| Crystal | Theory | Remark | r(Ta···F) of the scissile bond in the transition structure [Å] | Modulus of the imaginary harmonic frequency of the transition structure on a rigid slab [1/cm] | net QTAIM charge on the adsorbate in the transition state [e] | ZPE correction to E_a,fwd [eV] |
|---|---|---|---|---|---|---|
| dissociation of Ta(NH2)F5* into Ta(NH2)F4* and F* on N-terminated ε-TaN(10-11) | rev-vdW-DF2 | the path may not begin at the reactant's pose; the saddle is mainly another motion than the bond's breaking | 2.43 | 44 | -1.23 | -0.02 |